Calculated properties

Formula, Space group, System, Theory, Remark, Result
ZrAl, Cmcm, "interstitial N next to a vacancy of Zr, in a hole beside the vacant site", RPBE + defect scattering theory, not checked against measurements; another form has nearly the same energy, direction-averaged residual resistivity per atomic percent in the dilute limit 51.2 μΩ cm per at.%
titanium trialuminide, I4/mmm, "added Ti atom, on the Al sublattice, displacing the host Al, D0_22 type", r²SCAN + defect scattering theory, not checked against measurements; a host atom left its site as it relaxed, direction-averaged residual resistivity per atomic percent in the dilute limit 32.9 μΩ cm per at.%; dilute-limit defect resistivity per at.% for current along a 32.4 μΩ cm per at.%; c-axis residual resistivity per atomic percent in the dilute limit 34.0 μΩ cm per at.%
AuAl, P2_1/m, "O at a vacancy of Au near Au on Al's site, replacing one 2e Al atom whose nearest neighbor is Au at 2.61 Å, cell with β = 92°", LAK + defect scattering theory, "not checked against measurements; less reliable, as a host atom has left its site; may depend on the cell's size", direction-averaged residual resistivity per atomic percent in the dilute limit 31.1 μΩ cm per at.%
OsAl, Pm-3m, Cl at a vacancy of Os near Os on Al's site, r²SCAN + defect scattering theory, not checked against measurements; spin-orbit coupling would change it, Δρ_0/c in the dilute limit 15.7 μΩ cm per at.%
ZrSi2, Cmcm, interstitial N next to a vacancy of Zr, RPBE + defect scattering theory, not checked against measurements, direction-averaged residual resistivity per atomic percent in the dilute limit 76.5 μΩ cm per at.%
purple gold, Fm-3m, vacancy–nitrogen complex (Vac_Al–N_i), r²SCAN + defect scattering theory, "not checked against measurements; spin-orbit coupling would change it; only metastable, as the same atoms are lower as a pair", Δρ_0/c in the dilute limit 22.9 μΩ cm per at.%
Al8Mo3, C2/m, "vacancy–oxygen complex (Vac_Mo–O_i), vacancy at the 2a Wyckoff position of Mo, unit cell with β = 101°", PBEsol + defect scattering theory, "not checked against measurements; only the initial slope, as a whole at.% may add far less", direction-averaged residual resistivity per atomic percent in the dilute limit 326 μΩ cm per at.%
TiSi, Pnma, interstitial H next to a vacancy of Ti, PBEsol + defect scattering theory, "not checked against measurements; only the initial slope, as a whole at.% may add far less", direction-averaged residual resistivity per atomic percent in the dilute limit 91.3 μΩ cm per at.%
Pd2Al3, P-3m1, "N at a vacancy of Pd near Pd on Al's site, replacing one 1a Al atom", r²SCAN + defect scattering theory, not checked against measurements; probably only metastable against splitting into two defects, direction-averaged residual resistivity per atomic percent in the dilute limit 41.8 μΩ cm per at.%; dilute-limit defect resistivity per at.% for current along a 33.2 μΩ cm per at.%; c-axis residual resistivity per atomic percent in the dilute limit 59.1 μΩ cm per at.%
nickel monosilicide, Pnma, "oxygen interstitial (O_i), one host Ni atom pushed out of its lattice position", RPBE + defect scattering theory, "not checked against measurements; less reliable, as a host atom has left its site; another form may be the real one; another form has nearly the same energy", direction-averaged residual resistivity per atomic percent in the dilute limit 25.8 μΩ cm per at.%
CuAl, C2/m, "vacancy–hydrogen complex (Vac_Cu–H_i), Cu vacancy at the 4i site, nearest neighbor Al at 2.49 Å, β = 125°", RPBE + defect scattering theory, not checked against measurements, direction-averaged residual resistivity per atomic percent in the dilute limit 6.66 μΩ cm per at.%
CoSi2, Fm-3m, "added Si atom, having taken the site of one Co, which it pushed off", PBEsol + defect scattering theory, "not checked against measurements; less reliable, as a host atom has left its site", Δρ_0/c in the dilute limit 14.9 μΩ cm per at.%